Task: estimate the r2SCAN result for Hf2ReFe [Fm-3m, cubic].
Answer: largest local moment 2.14 Bohr magnetons, magnetization 0.00 T, magnitude of the spin polarization at the Fermi level 0.0 % and lowest energy among non-FM spin configurations, referenced to FM -21.2 meV per magnetic atom

Task: estimate the r²SCAN+U result for NaCrF6 [R-3, rhombohedral] (remark: the magnetic order is undecided).
Answer: largest local moment 0.86 Bohr magnetons, magnetization 0.11 T and lowest energy among non-FM spin configurations, referenced to FM 0.0 meV per magnetic atom

Task: estimate the r2SCAN result for Li2Ca6Fe2N5 [C2/m, monoclinic].
Answer: largest local moment 2.31 Bohr magnetons, magnetization 0.00 T and lowest energy among non-FM spin configurations, referenced to FM -158 meV per magnetic atom

Q: What does r2SCAN give for Li3MnO4 [Pmn2_1, orthorhombic] (remark: the magnetic order is undecided)?
A: The largest local moment is 1.48 Bohr magnetons, the magnetization is 0.00 T and the lowest energy among non-FM spin configurations, referenced to FM is 0.0 meV per magnetic atom.

Q: What does r2SCAN give for TcI3 [Pmmn, orthorhombic]?
A: The largest local moment is 1.29 Bohr magnetons, the magnetization is 0.00 T and the lowest energy among non-FM spin configurations, referenced to FM is -63 meV per magnetic atom.

Task: estimate the r2SCAN result for LiBaCa [P63/mmc].
Answer: largest local moment 0.23 Bohr magnetons, magnetization 0.06 T, magnitude of the spin polarization at the Fermi level 0.0 % and lowest energy among non-FM spin configurations, referenced to FM 23 meV per magnetic atom

Task: estimate the r²SCAN+U result for BeMn2O4 [P2_1/c, monoclinic].
Answer: largest local moment 3.38 Bohr magnetons, magnetization 0.00 T and lowest energy among non-FM spin configurations, referenced to FM -12.1 meV per magnetic atom

Q: What does PBE give for Fe2NiPd [P4/mmm, tetragonal]?
A: The largest local moment is 2.84 Bohr magnetons, the magnetization is 1.52 T, the magnitude of the spin polarization at the Fermi level is 53 % and the lowest energy among non-FM spin configurations, referenced to FM is 85 meV per magnetic atom.